{"formula": "(101)-oriented Ba2LuGaSnO3 surface", "sg": "No. 129", "xc": "r2SCAN meta-GGA", "WF [eV]": 2.80}
{"formula": "Ga2Al4O9", "sg": "No. 12", "xc": "HSE06 hybrid DFT", "theoretical minimum direct band gap [eV]": 5.63}
{"formula": "Ni3Ta7O20", "sg": "Cmmm", "xc": "r2SCAN meta-GGA", "rigidity modulus [GPa]": 99, "elastic modulus [GPa]": 258}
{"formula": "Cs2AuH2", "sg": "No. 128", "xc": "r2SCAN+rVV10", "volume [Å^3/atom]": 36.7}